Be on Al's site in YAG (Y3Al5O12) (space group Ia-3d) (on the 24d site with 4 O neighbours at a mean 1.77 Å) was studied in DFT-r2SCAN (remark: this charge state isn't settled), where its local magnetic moment on the Be atom in charge state +2, within its PAW sphere equals -0.01 μ_B.